{"compound": "Sn at the Σ9 (221)[1-10] symmetric tilt grain boundary in fcc Au", "system": "substituting for Au 0.6 Å from the boundary plane, one solute atom per 0.77 nm²", "method": "DFT (r2SCAN)", "remark": "this method missed its lab check", "solute segregation energy, referenced to a substitutional site in bulk Au (negative values favour segregation) [eV]": -0.35}